Relaxed structures from a DFT study of an O vacancy near the interface of amorphous La2O3 on amorphous SiO2

They can include metastable forms and reference structures, such as a clean host or a free molecule. Learned potentials proposed many of the starting structures, and made any amorphous part.

A reaction's end (H2La36O123Si35), relaxed in r2SCAN:
196
Lattice="11 0 0 0 11 0 0 0 26.0342" pbc="T T T"
La 4.863 10.457 0.018
Si 1.319 3.896 0.093
O 5.702 8.097 0.244
O 0.897 8.21 0.322
La 1.295 0.847 0.456
O 7.365 10.854 0.531
O 9.927 0.443 0.797
La 8.676 2.988 0.775
O 2.705 3.365 0.829
O 0.083 3.28 0.941
La 10.28 6.477 0.927
O 2.982 10.408 1.045
La 2.757 7.045 1.384
O 6.039 3.292 1.549
O 8.748 5.01 2.167
La 7.217 9.017 2.402
O 5.358 10.57 2.389
O 0.813 6.114 2.623
O 9.509 8.39 2.647
O 8.567 2.042 2.844
La 6.454 5.334 2.813
O 1.236 0.861 2.877
O 4.098 5.79 2.899
La 10.02 0.023 3.275
La 2.789 3.847 3.295
La 6.304 1.549 3.432
O 2.622 8.287 3.391
La 3.129 10.607 3.429
O 3.945 2.088 4.038
O 6.385 7.526 3.975
La 9.752 3.94 4.134
La 0.222 7.62 4.298
O 7.838 10.358 4.304
O 6.929 4.007 4.541
O 1.077 3.637 4.819
O 10.139 1.702 5.005
La 4.005 7.23 4.968
O 0.318 9.911 5.017
O 3.658 4.965 5.568
O 10.101 5.719 5.628
La 1.285 1.469 5.67
O 6.197 1.399 5.787
O 3.127 10.495 5.887
La 7.43 8.566 5.974
O 1.846 7.391 6.17
La 5.388 3.575 6.266
La 8.409 1.096 6.369
La 1.536 5.065 6.762
O 5.29 8.174 6.839
La 1.38 9.505 7.141
O 9.081 8.051 7.475
La 4.912 10.65 7.529
O 1.591 2.687 7.615
O 8.709 3.125 7.569
O 7.402 10.34 7.581
O 10.55 0.329 7.751
La 8.955 5.682 7.791
O 6.354 5.043 8.015
O 5.119 2.09 8.307
O 10.993 5.042 8.572
O 2.853 10.614 8.668
O 2.988 5.2 8.82
La 10.604 2.627 9.024
La 4.84 6.714 9.015
La 9.219 9.926 9.033
H 7.66 7.645 9.113
La 7.056 3.064 9.315
La 3.152 2.59 9.4
H 7.45 7.199 9.693
O 5.117 9.085 9.778
O 8.828 1.354 10.022
O 8.569 4.641 10.165
La 1.325 5.775 10.441
O 1.165 3.419 10.707
La 3.001 9.836 10.807
O 3.211 7.157 11.039
O 2.779 1.124 11.182
O 6.11 6.521 11.161
O 8.601 9.785 11.398
O 4.164 3.766 11.519
O 6.558 2.426 11.604
La 6.433 8.815 11.626
La 8.531 1.123 12.22
La 8.078 5.34 12.184
Si 5.387 3.174 12.427
O 5.014 10.549 12.386
La 2.003 2.537 12.673
O 10.609 6.257 12.687
La 4.274 6.092 12.759
La 10.247 8.736 12.774
O 10.985 1.381 13.011
O 1.558 9.588 13.03
O 1.913 5.05 13.114
O 5.991 4.443 13.223
O 8.865 3.324 13.27
O 4.647 2.076 13.423
O 8.177 7.651 13.39
Si 4.803 0.463 13.674
Si 0.566 5.605 13.82
O 5.668 7.753 13.866
O 9.5 10.628 14.089
O 3.375 0.129 14.38
Si 2.088 10.129 14.443
Si 10.612 0.732 14.458
O 6.136 0.322 14.629
Si 7.097 7.756 14.609
Si 9.493 3.449 14.74
O 10.803 4.438 14.677
O 0.975 6.798 14.903
O 0.927 0.047 15.168
O 9.992 2.002 15.321
O 2.566 8.849 15.339
O 3.549 6.3 15.41
O 7.323 9.108 15.487
O 7.389 6.535 15.647
O 8.33 4.074 15.708
Si 2.261 7.322 15.728
Si 6.701 10.521 15.925
O 5.665 4.694 16.206
Si 7.258 5.103 16.358
Si 4.255 5.366 16.599
O 7.818 0.391 16.716
O 5.433 10.299 16.91
O 3.123 4.261 16.957
O 2.103 7.294 17.342
O 0.963 2.871 17.741
O 4.491 6.371 17.85
O 7.621 5.174 17.952
Si 8.275 1.157 18.055
O 9.885 1.329 18.152
O 7.564 2.607 18.182
Si 2.375 3.515 18.185
Si 3.347 7.401 18.392
Si 5.175 9.884 18.441
O 3.922 8.886 18.499
O 3.39 2.357 18.663
Si 10.749 2.55 18.775
O 9.761 3.833 18.93
Si 8.14 3.956 18.887
O 6.525 9.171 19.035
O 4.808 0.205 19.303
O 7.827 0.377 19.389
O 1.953 4.541 19.377
Si 3.743 1.289 19.822
O 2.871 6.934 19.837
Si 7.584 9.925 20.012
O 0.369 2.183 20.235
O 9.03 9.223 20.237
O 2.405 0.518 20.304
O 7.598 4.086 20.405
Si 2.499 5.53 20.53
O 4.379 2.152 21.043
Si 1.08 1.01 21.111
O 3.833 4.812 21.084
O 0.31 8.216 21.2
O 0.01 10.816 21.203
Si 10.232 9.414 21.333
O 6.794 10.106 21.401
O 1.47 5.934 21.725
Si 4.375 3.531 21.884
Si 7.432 3.828 21.986
Si 1.315 7.484 22.244
O 2.839 8.097 22.233
O 5.857 3.865 22.387
O 1.609 1.56 22.539
O 7.996 2.371 22.458
O 8.133 5.006 22.819
O 9.513 9.386 22.768
Si 6.27 10.098 22.894
O 4.715 9.704 23.103
O 3.466 3.354 23.215
Si 3.845 8.368 23.449
O 6.349 0.57 23.557
O 0.796 7.755 23.747
Si 2.423 2.205 23.789
O 4.898 7.2 23.797
O 7.133 9.048 23.766
Si 7.542 1.657 23.856
Si 8.711 8.701 23.964
O 8.935 7.126 24.054
Si 8.277 5.656 24.294
O 8.786 0.841 24.521
O 1.317 2.987 24.704
O 0.934 10.337 24.709
O 3.343 1.335 24.794
O 3.01 8.653 24.823
O 6.982 2.712 24.91
Si 1.304 8.823 24.934
O 6.816 5.905 25.004
O 9.197 4.885 25.321
Si 5.491 6.826 25.292
O 9.151 9.31 25.394
La 4.852 3.521 25.697
Si 8.807 10.849 25.853
O 1.312 5.475 25.956
O 4.473 5.795 25.995

A reaction's end (H2La36O123Si35), relaxed in r2SCAN:
196
Lattice="11 0 0 0 11 0 0 0 26.0342" pbc="T T T"
O 4.532 5.781 0.009
La 4.874 10.46 0.036
Si 1.351 3.888 0.071
O 5.709 8.105 0.258
O 0.909 8.198 0.331
La 1.314 0.853 0.467
O 7.384 10.845 0.544
O 9.944 0.442 0.807
La 8.707 2.983 0.795
O 2.725 3.337 0.819
O 0.109 3.284 0.918
La 10.309 6.438 0.932
O 2.992 10.415 1.071
La 2.786 7.061 1.385
O 6.064 3.276 1.525
O 8.773 4.97 2.208
La 7.23 9.005 2.416
O 5.363 10.576 2.406
O 0.892 6.121 2.602
O 9.502 8.306 2.601
La 6.433 5.344 2.75
O 1.265 0.878 2.909
O 8.56 2.025 2.868
O 4.078 5.751 2.917
La 10.034 0.017 3.282
La 2.699 3.857 3.297
La 6.303 1.563 3.407
O 2.676 8.298 3.401
La 3.135 10.601 3.461
O 6.369 7.508 3.966
O 3.958 2.171 4.107
La 9.585 3.909 4.275
La 0.184 7.571 4.268
O 7.875 10.28 4.336
O 6.887 4.053 4.506
O 0.983 3.668 4.839
O 10.135 1.636 5.023
La 3.987 7.164 4.968
O 0.283 9.844 4.962
O 3.568 4.933 5.593
O 6.29 1.437 5.737
La 1.291 1.497 5.691
O 10.012 5.765 5.666
La 7.423 8.509 5.982
O 2.999 10.631 5.957
O 1.797 7.359 6.149
La 5.318 3.506 6.189
La 8.441 0.996 6.407
La 1.441 5.082 6.767
O 5.268 8.16 6.81
La 1.25 9.447 7.126
O 8.746 3.114 7.486
O 9.025 8.011 7.583
O 7.338 10.283 7.596
La 4.842 10.532 7.605
O 1.506 2.703 7.672
O 10.508 0.164 7.802
La 8.855 5.679 7.884
O 6.302 4.985 8.037
O 5.005 1.993 8.253
O 10.957 5.18 8.629
O 2.801 10.057 8.687
O 2.929 5.243 8.855
La 4.825 6.722 9.022
La 10.528 2.685 9.096
La 9.101 9.824 9.103
La 7.01 2.944 9.216
La 3.149 2.792 9.384
O 5.222 9.062 9.764
O 8.756 1.338 9.968
O 8.623 4.415 10.094
H 0.374 8.735 10.303
La 1.251 5.832 10.488
O 1.139 3.504 10.718
H 8.798 7.45 10.652
La 3.025 9.79 10.885
O 2.733 1.145 11.03
O 6.048 6.481 11.094
O 3.161 7.22 11.059
O 6.516 2.475 11.525
O 4.118 3.801 11.531
O 8.568 9.954 11.48
La 6.52 8.745 11.6
La 8.085 5.393 12.017
La 8.487 1.193 12.217
O 5.076 10.551 12.341
Si 5.375 3.208 12.396
La 2.015 2.513 12.628
O 10.671 6.263 12.647
La 10.169 8.732 12.676
La 4.264 6.098 12.767
O 10.966 1.414 12.953
O 1.509 9.595 13.005
O 1.929 5.027 13.149
O 8.85 3.412 13.231
O 5.983 4.468 13.195
O 4.655 2.073 13.369
O 8.202 7.621 13.443
Si 4.824 0.46 13.625
Si 0.579 5.613 13.825
O 5.684 7.744 13.84
O 9.519 10.629 14.066
O 3.369 0.12 14.276
Si 10.603 0.761 14.406
Si 2.063 10.15 14.404
O 6.12 0.342 14.628
Si 7.094 7.751 14.626
Si 9.463 3.498 14.708
O 10.774 4.484 14.687
O 0.98 6.814 14.901
O 0.944 0.122 15.118
O 9.956 2.03 15.252
O 2.541 8.885 15.319
O 3.553 6.339 15.413
O 7.306 9.125 15.473
O 8.302 4.089 15.703
O 7.345 6.565 15.708
Si 2.256 7.356 15.723
Si 6.684 10.53 15.92
O 5.642 4.697 16.21
Si 7.235 5.109 16.369
Si 4.243 5.391 16.6
O 7.797 0.396 16.719
O 5.414 10.293 16.901
O 3.098 4.298 16.956
O 2.104 7.338 17.338
O 0.961 2.885 17.74
O 4.483 6.391 17.855
O 7.601 5.165 17.964
Si 8.275 1.158 18.053
O 9.885 1.34 18.122
O 7.555 2.6 18.195
Si 2.373 3.528 18.182
Si 3.341 7.421 18.398
Si 5.18 9.894 18.441
O 3.924 8.901 18.531
O 3.401 2.368 18.632
Si 10.745 2.553 18.766
O 9.754 3.833 18.932
Si 8.132 3.951 18.894
O 6.535 9.183 19.027
O 4.829 0.226 19.292
O 7.86 0.373 19.396
O 1.964 4.528 19.399
Si 3.755 1.308 19.798
O 2.851 6.938 19.834
Si 7.597 9.922 20.013
O 0.362 2.174 20.225
O 9.038 9.209 20.243
O 2.419 0.533 20.277
O 7.598 4.081 20.416
Si 2.508 5.533 20.539
O 4.387 2.175 21.017
Si 1.091 1.006 21.091
O 3.855 4.837 21.094
O 0.322 8.205 21.207
O 0.033 10.801 21.182
Si 10.246 9.406 21.33
O 6.802 10.101 21.401
O 1.485 5.929 21.741
Si 4.387 3.541 21.878
Si 7.442 3.822 21.996
O 2.854 8.092 22.247
Si 1.329 7.481 22.255
O 5.867 3.858 22.402
O 1.623 1.544 22.524
O 8.009 2.366 22.466
O 8.144 5.003 22.827
O 9.535 9.395 22.77
Si 6.292 10.084 22.9
O 4.738 9.689 23.119
O 3.475 3.344 23.204
Si 3.858 8.361 23.466
O 6.375 0.555 23.569
Si 2.438 2.187 23.774
O 4.897 7.183 23.824
O 0.809 7.761 23.756
O 7.157 9.025 23.76
Si 7.563 1.65 23.865
O 8.977 7.122 24.048
Si 8.739 8.697 23.963
Si 8.303 5.66 24.296
O 8.808 0.838 24.532
O 1.336 2.972 24.689
O 0.946 10.338 24.731
O 3.36 1.32 24.781
O 3.022 8.656 24.838
O 7.003 2.706 24.918
Si 1.314 8.822 24.947
O 6.853 5.932 25.015
O 9.212 4.879 25.328
Si 5.517 6.826 25.311
O 9.17 9.308 25.394
La 4.867 3.505 25.681
O 1.362 5.466 25.936
Si 8.825 10.844 25.862

A reaction's end (H2La36O123Si35), relaxed in r2SCAN:
196
Lattice="11 0 0 0 11 0 0 0 26.0342" pbc="T T T"
Si 1.293 3.916 0.067
La 4.866 10.461 0.068
O 5.655 8.109 0.261
O 0.861 8.216 0.289
La 1.281 0.873 0.421
O 7.349 10.836 0.544
O 9.901 0.473 0.808
La 8.655 3 0.824
O 2.659 3.391 0.849
O 0.04 3.292 0.88
La 10.25 6.478 0.918
O 2.96 10.426 1.064
La 2.741 7.095 1.333
O 5.932 3.314 1.565
O 8.702 4.974 2.218
O 5.327 10.639 2.446
O 9.506 8.346 2.513
La 7.247 9.085 2.513
O 0.836 6.135 2.591
O 1.197 0.954 2.811
La 6.342 5.415 2.755
O 8.428 2.011 2.906
O 4.022 5.824 2.912
La 10.048 0.109 3.255
La 2.607 4.007 3.327
O 2.582 8.324 3.307
La 6.169 1.674 3.42
La 3.018 10.593 3.451
O 6.353 7.543 3.968
La 0.212 7.684 4.196
O 3.618 2.202 4.336
La 9.442 4.056 4.317
O 6.772 4.042 4.479
O 8.043 10.15 4.467
O 0.891 3.893 4.915
O 0.552 10.021 4.888
O 10.149 1.761 4.968
La 4.002 7.376 4.99
O 9.419 6.098 5.549
La 1.284 1.641 5.597
O 3.669 5.092 5.631
O 6.248 1.412 5.713
O 3.452 9.952 5.82
O 1.706 7.371 6.013
La 7.605 8.266 6.038
La 8.434 0.964 6.305
La 5.3 3.561 6.272
La 1.65 5.153 6.873
O 5.483 7.963 6.889
La 1.541 9.515 7.079
O 8.764 3.062 7.497
O 7.494 10.254 7.548
La 5.049 10.494 7.526
O 1.572 2.712 7.593
O 10.616 0.216 7.73
La 8.845 5.593 7.911
O 8.883 7.88 8.032
O 6.378 4.905 8.051
O 5.154 1.979 8.257
O 0.022 5.116 8.608
O 2.929 10.803 8.573
H 2.429 7.914 8.767
O 3.09 5.056 8.855
La 10.606 2.645 9.013
La 4.871 6.672 8.991
La 9.257 9.906 9.087
La 3.148 2.357 9.343
La 7.06 2.902 9.261
O 5.142 9.08 9.734
O 8.87 1.28 10.011
O 8.633 4.444 10.169
La 1.463 5.729 10.418
H 0.295 8.769 10.493
O 1.211 3.376 10.673
La 2.985 9.699 10.694
O 6.257 6.51 11.1
O 2.727 0.981 11.177
O 3.331 7.107 11.171
O 8.635 9.722 11.438
O 6.542 2.269 11.542
O 4.166 3.658 11.489
La 6.444 8.754 11.617
La 8.111 5.288 12.131
La 8.551 1.084 12.222
Si 5.403 3.065 12.365
O 4.95 10.433 12.363
La 2.034 2.469 12.63
O 10.677 6.246 12.586
La 4.338 5.996 12.806
La 10.281 8.727 12.803
O 10.988 1.345 12.992
O 1.589 9.558 13.013
O 6.052 4.335 13.131
O 1.942 4.992 13.106
O 8.843 3.267 13.268
O 4.67 1.989 13.389
O 8.243 7.591 13.408
Si 4.806 0.374 13.64
Si 0.585 5.58 13.758
O 5.728 7.679 13.865
O 9.519 10.605 14.112
O 3.403 0.086 14.406
Si 2.113 10.097 14.428
Si 10.637 0.715 14.453
O 6.166 0.225 14.563
O 10.764 4.457 14.618
Si 7.153 7.705 14.613
Si 9.492 3.424 14.725
O 0.977 6.781 14.845
O 0.951 0.02 15.149
O 10.04 1.997 15.311
O 2.568 8.814 15.331
O 3.545 6.263 15.386
O 7.365 9.061 15.493
O 8.333 4.024 15.716
O 7.435 6.496 15.663
Si 2.255 7.286 15.697
Si 6.728 10.478 15.895
O 5.667 4.679 16.168
Si 7.266 5.062 16.357
Si 4.256 5.34 16.581
O 7.824 0.388 16.673
O 3.129 4.232 16.943
O 5.463 10.27 16.888
O 2.092 7.244 17.311
O 0.954 2.859 17.721
O 4.491 6.352 17.825
Si 8.27 1.131 18.031
O 7.601 5.136 17.955
O 9.879 1.306 18.137
O 7.555 2.576 18.188
Si 2.367 3.499 18.171
Si 3.339 7.38 18.358
O 3.905 8.871 18.44
Si 5.168 9.86 18.415
O 3.373 2.338 18.655
Si 10.745 2.529 18.756
O 9.755 3.809 18.917
Si 8.133 3.925 18.89
O 6.494 9.134 19.047
O 4.793 0.183 19.271
O 7.813 0.333 19.348
O 1.944 4.536 19.353
Si 3.737 1.267 19.807
O 2.874 6.926 19.81
Si 7.565 9.898 20.006
O 0.371 2.163 20.213
O 9.014 9.198 20.228
O 2.404 0.495 20.302
O 7.608 4.068 20.412
Si 2.5 5.523 20.506
O 4.386 2.132 21.02
O 3.835 4.795 21.046
Si 1.073 0.991 21.098
O 0.308 8.207 21.172
O 10.995 10.803 21.185
Si 10.222 9.397 21.317
O 6.792 10.114 21.401
O 1.48 5.933 21.705
Si 4.373 3.517 21.854
Si 7.426 3.835 21.995
Si 1.316 7.485 22.22
O 2.837 8.104 22.218
O 5.847 3.86 22.375
O 1.595 1.548 22.526
O 7.993 2.391 22.494
O 8.105 5.032 22.822
O 9.507 9.366 22.753
Si 6.266 10.104 22.896
O 4.711 9.709 23.097
O 3.455 3.348 23.179
Si 3.831 8.382 23.445
O 6.341 0.576 23.56
O 0.785 7.763 23.717
Si 2.414 2.207 23.765
O 4.871 7.207 23.807
O 7.129 9.05 23.765
Si 7.522 1.67 23.883
Si 8.708 8.707 23.966
O 8.934 7.131 24.086
Si 8.253 5.668 24.304
O 8.767 0.856 24.541
O 1.322 3.007 24.677
O 0.912 10.35 24.684
O 3.331 1.351 24.786
O 2.984 8.669 24.811
O 6.947 2.709 24.948
Si 1.276 8.834 24.906
O 6.798 5.934 25.012
O 9.149 4.876 25.336
Si 5.469 6.841 25.301
O 9.159 9.334 25.381
La 4.792 3.52 25.684
O 1.291 5.492 25.922
Si 8.79 10.855 25.864
O 4.47 5.797 26.015

A reaction's end (H2La36O123Si35), relaxed in r2SCAN under constraints:
196
Lattice="11 0 0 0 11 0 0 0 26.0342" pbc="T T T"
La 4.883 10.44 0.024
Si 1.341 3.878 0.069
O 5.707 8.08 0.247
O 0.912 8.189 0.316
La 1.312 0.837 0.452
O 7.387 10.821 0.538
O 9.945 0.427 0.799
La 8.7 2.97 0.787
O 2.72 3.341 0.816
O 0.103 3.265 0.916
La 10.301 6.445 0.917
O 2.994 10.399 1.045
La 2.78 7.036 1.367
O 6.066 3.273 1.537
O 8.768 4.977 2.189
La 7.232 8.996 2.426
O 5.367 10.565 2.39
O 0.869 6.099 2.592
O 9.511 8.328 2.597
La 6.449 5.325 2.782
O 1.254 0.858 2.884
O 8.567 2.024 2.859
O 4.092 5.75 2.899
La 10.033 0.012 3.272
La 2.736 3.843 3.29
La 6.304 1.542 3.42
O 2.651 8.28 3.378
La 3.138 10.596 3.43
O 3.953 2.122 4.046
O 6.367 7.496 3.984
La 9.655 3.924 4.214
La 0.214 7.584 4.255
O 7.86 10.308 4.311
O 6.935 4.022 4.53
O 1.025 3.657 4.839
O 10.151 1.666 5.003
La 3.985 7.175 4.953
O 0.291 9.85 4.982
O 3.615 4.929 5.58
La 1.292 1.485 5.679
O 10.044 5.77 5.654
O 6.217 1.397 5.765
O 3.072 10.583 5.895
La 7.364 8.513 6.017
O 1.818 7.364 6.135
La 5.367 3.536 6.231
La 8.432 1.016 6.366
La 1.485 5.074 6.771
O 5.228 8.16 6.832
La 1.346 9.474 7.116
O 8.708 3.063 7.542
La 4.873 10.647 7.536
O 7.345 10.334 7.577
O 10.489 0.16 7.73
O 1.537 2.67 7.661
O 8.734 7.917 7.737
La 8.883 5.624 7.854
O 6.328 4.977 8.041
O 5.05 2.042 8.279
O 10.986 5.048 8.603
O 2.821 10.416 8.679
O 2.97 5.232 8.843
La 4.875 6.725 9.015
La 10.564 2.659 9.087
La 9.124 9.859 9.084
La 7.03 2.947 9.278
La 3.15 2.728 9.407
O 5.186 9.092 9.789
O 8.782 1.31 10.025
H 0.597 10.764 9.978
O 8.619 4.46 10.139
La 1.294 5.85 10.443
H 0.474 0.223 10.574
O 1.157 3.458 10.733
La 3.064 9.844 10.836
O 3.236 7.194 11.05
O 6.177 6.527 11.096
O 2.855 1.18 11.153
O 4.185 3.802 11.539
O 8.621 9.786 11.482
O 6.567 2.438 11.599
La 6.471 8.786 11.641
La 8.107 5.313 12.104
La 8.531 1.12 12.241
Si 5.412 3.193 12.433
O 5.068 10.567 12.381
La 2.032 2.545 12.668
O 10.634 6.224 12.689
La 4.285 6.089 12.751
La 10.223 8.688 12.87
O 0.007 1.387 13.009
O 1.553 9.598 13.019
O 1.95 5.052 13.141
O 6.028 4.465 13.215
O 8.887 3.334 13.271
O 4.675 2.095 13.43
O 8.186 7.58 13.424
Si 4.832 0.479 13.667
Si 0.592 5.593 13.831
O 5.673 7.736 13.863
O 9.521 10.639 14.115
O 3.393 0.131 14.347
Si 2.102 10.137 14.427
Si 10.635 0.746 14.461
O 6.151 0.341 14.639
Si 7.092 7.729 14.624
Si 9.508 3.461 14.743
O 10.829 4.437 14.698
O 0.983 6.813 14.896
O 0.956 0.062 15.165
O 10.007 2.013 15.322
O 2.582 8.855 15.32
O 3.559 6.3 15.402
O 7.337 9.111 15.45
O 8.342 4.092 15.707
O 7.358 6.552 15.712
Si 2.277 7.33 15.719
Si 6.719 10.514 15.919
O 5.665 4.673 16.204
Si 7.255 5.093 16.372
Si 4.259 5.358 16.59
O 7.84 0.369 16.717
O 3.122 4.257 16.944
O 5.454 10.272 16.902
O 2.117 7.303 17.332
O 0.977 2.855 17.738
O 4.498 6.361 17.842
O 7.617 5.149 17.966
Si 8.295 1.136 18.056
O 9.904 1.308 18.154
O 7.582 2.583 18.179
Si 2.388 3.505 18.177
Si 3.359 7.394 18.387
Si 5.194 9.87 18.437
O 3.937 8.877 18.498
O 3.412 2.351 18.648
Si 10.765 2.533 18.773
O 9.775 3.815 18.925
Si 8.152 3.931 18.89
O 6.54 9.153 19.036
O 4.83 0.199 19.287
O 7.846 0.357 19.389
O 1.97 4.526 19.372
Si 3.762 1.28 19.805
O 2.882 6.921 19.829
Si 7.602 9.905 20.012
O 0.387 2.169 20.233
O 9.048 9.201 20.231
O 2.424 0.506 20.281
O 7.617 4.054 20.409
Si 2.518 5.516 20.526
O 4.396 2.14 21.029
Si 1.101 0.991 21.098
O 3.854 4.801 21.078
O 0.332 8.198 21.192
O 0.031 10.796 21.186
Si 10.253 9.395 21.324
O 6.815 10.088 21.403
O 1.49 5.917 21.722
Si 4.393 3.516 21.875
Si 7.45 3.803 21.991
Si 1.335 7.468 22.24
O 2.86 8.079 22.232
O 5.875 3.844 22.387
O 1.636 1.528 22.528
O 8.014 2.348 22.464
O 8.15 4.987 22.819
O 9.534 9.369 22.76
Si 6.294 10.073 22.897
O 4.739 9.678 23.105
O 3.483 3.334 23.204
Si 3.863 8.347 23.451
O 6.371 0.544 23.564
O 0.813 7.744 23.74
Si 2.446 2.179 23.777
O 4.908 7.174 23.802
O 7.158 9.019 23.763
Si 7.563 1.633 23.862
O 8.968 7.105 24.047
Si 8.739 8.681 23.959
Si 8.299 5.64 24.291
O 8.806 0.818 24.526
O 1.338 2.961 24.686
O 0.951 10.323 24.708
O 3.368 1.314 24.785
O 3.026 8.637 24.822
O 7.002 2.689 24.915
Si 1.319 8.808 24.93
O 6.844 5.903 25.003
O 9.211 4.864 25.321
Si 5.512 6.807 25.295
O 9.18 9.291 25.387
La 4.867 3.492 25.692
O 1.342 5.456 25.927
Si 8.828 10.824 25.857
O 4.51 5.767 26.008

A reaction's end (H2La36O123Si35), relaxed in r2SCAN:
196
Lattice="11 0 0 0 11 0 0 0 26.0342" pbc="T T T"
La 4.89 10.447 0.048
Si 1.352 3.894 0.063
O 5.712 8.091 0.266
O 0.922 8.207 0.325
La 1.322 0.855 0.466
O 7.393 10.837 0.565
O 9.953 0.446 0.805
La 8.715 2.991 0.782
O 2.728 3.354 0.815
O 0.113 3.286 0.911
La 10.312 6.455 0.898
O 3.001 10.413 1.073
La 2.796 7.065 1.372
O 6.064 3.304 1.528
O 8.785 4.984 2.186
O 5.367 10.577 2.417
La 7.238 9.013 2.475
O 0.9 6.121 2.574
O 9.509 8.308 2.578
La 6.454 5.371 2.75
O 1.259 0.885 2.902
O 8.559 2.042 2.857
O 4.101 5.769 2.908
La 10.027 0.036 3.276
La 2.719 3.87 3.287
La 6.287 1.594 3.384
O 2.689 8.296 3.393
La 3.137 10.607 3.458
O 6.377 7.516 4.02
O 3.941 2.15 4.059
La 9.605 3.926 4.234
La 0.199 7.576 4.223
O 7.905 10.264 4.381
O 6.916 4.096 4.509
O 0.992 3.686 4.826
O 0.31 9.856 4.92
O 10.126 1.665 5.015
La 4.008 7.177 4.963
O 3.593 4.94 5.577
O 10.009 5.804 5.639
La 1.289 1.5 5.657
O 6.297 1.491 5.691
O 3.023 10.616 5.966
O 1.809 7.355 6.115
La 7.427 8.508 6.075
La 5.359 3.546 6.21
La 8.41 1.023 6.399
La 1.469 5.092 6.75
O 5.258 8.166 6.874
La 1.28 9.45 7.063
O 8.738 3.129 7.522
O 1.588 2.707 7.627
O 7.348 10.307 7.594
O 10.57 0.259 7.726
La 4.835 10.519 7.689
La 8.866 5.622 7.832
O 8.924 7.964 7.78
O 6.294 4.999 8.034
O 5.077 2.005 8.268
O 10.968 5.101 8.597
O 2.733 10.023 8.693
O 2.951 5.276 8.85
La 10.62 2.601 9.003
La 4.839 6.761 9.048
La 9.209 9.931 9.139
La 7.03 2.989 9.286
La 3.209 2.829 9.363
O 5.133 9.133 9.799
O 8.743 1.343 9.861
O 8.565 4.57 10.163
H 0.056 8.197 10.328
La 1.242 5.811 10.477
O 1.157 3.471 10.686
La 2.875 9.849 10.911
O 2.819 1.18 10.984
H 10.796 10.684 11.017
O 6.128 6.56 11.121
O 3.172 7.207 11.101
O 8.419 9.775 11.409
O 4.247 3.786 11.494
O 6.615 2.382 11.608
La 6.341 8.847 11.703
La 8.759 1.159 12.111
La 8.073 5.348 12.163
Si 5.452 3.154 12.414
O 4.81 10.49 12.484
La 2.087 2.543 12.608
O 10.653 6.285 12.638
La 10.237 8.84 12.677
La 4.281 6.077 12.766
O 1.919 5.04 13.123
O 1.53 9.645 13.114
O 0.128 1.54 13.193
O 6.034 4.432 13.212
O 8.896 3.335 13.261
O 4.646 2.079 13.389
O 8.21 7.635 13.396
Si 4.725 0.474 13.732
Si 0.571 5.632 13.809
O 5.692 7.681 13.904
O 9.539 10.729 14.016
O 3.277 0.256 14.463
Si 10.631 0.801 14.546
Si 2.046 10.177 14.537
Si 7.136 7.744 14.617
O 6.055 0.318 14.668
Si 9.489 3.482 14.746
O 10.77 4.511 14.69
O 0.997 6.839 14.875
O 0.855 0.011 15.307
O 9.955 2.049 15.395
O 3.547 6.318 15.413
O 2.595 8.885 15.374
O 7.351 9.141 15.428
O 8.305 4.102 15.691
O 7.429 6.581 15.715
Si 2.267 7.35 15.728
Si 6.69 10.512 15.926
O 5.668 4.736 16.201
Si 7.263 5.128 16.375
Si 4.254 5.39 16.604
O 7.81 0.393 16.699
O 5.456 10.226 16.933
O 3.13 4.276 16.966
O 2.096 7.306 17.342
O 0.981 2.855 17.74
O 4.485 6.391 17.858
Si 8.285 1.144 18.042
O 7.623 5.162 17.971
O 9.895 1.308 18.152
O 7.577 2.592 18.182
Si 2.389 3.508 18.185
Si 3.331 7.407 18.404
O 3.907 8.889 18.544
Si 5.184 9.857 18.472
O 3.417 2.353 18.646
Si 10.763 2.531 18.767
O 9.777 3.817 18.919
Si 8.155 3.939 18.888
O 6.519 9.136 19.089
O 4.836 0.204 19.3
O 7.835 0.346 19.363
O 1.963 4.513 19.394
Si 3.765 1.287 19.808
O 2.846 6.92 19.839
Si 7.599 9.912 20.025
O 0.378 2.165 20.23
O 9.046 9.208 20.245
O 2.427 0.515 20.284
O 7.624 4.061 20.411
Si 2.503 5.514 20.541
O 4.398 2.152 21.029
Si 1.102 0.995 21.098
O 3.849 4.814 21.09
O 0.325 8.197 21.207
O 0.039 10.795 21.193
Si 10.252 9.399 21.334
O 6.838 10.139 21.424
O 1.484 5.917 21.745
Si 4.394 3.526 21.878
Si 7.452 3.814 21.991
O 2.859 8.082 22.241
Si 1.333 7.472 22.253
O 5.876 3.857 22.387
O 1.638 1.536 22.527
O 8.011 2.358 22.471
O 8.149 5.001 22.818
O 9.536 9.385 22.771
Si 6.294 10.099 22.909
O 4.739 9.694 23.094
O 3.49 3.334 23.21
Si 3.865 8.366 23.454
O 6.36 0.564 23.591
Si 2.449 2.18 23.779
O 4.913 7.197 23.814
O 0.815 7.762 23.754
O 7.155 9.042 23.775
Si 7.561 1.651 23.873
Si 8.736 8.7 23.969
O 8.964 7.124 24.052
Si 8.298 5.656 24.289
O 8.8 0.832 24.54
O 1.343 2.969 24.686
O 0.955 10.344 24.722
O 3.368 1.317 24.792
O 3.032 8.662 24.826
O 7.01 2.716 24.921
Si 1.324 8.829 24.938
O 6.845 5.915 25.007
O 9.216 4.879 25.314
Si 5.516 6.824 25.304
O 9.18 9.307 25.397
La 4.869 3.511 25.678
O 1.356 5.47 25.914
Si 8.829 10.839 25.872
O 4.514 5.784 26.016
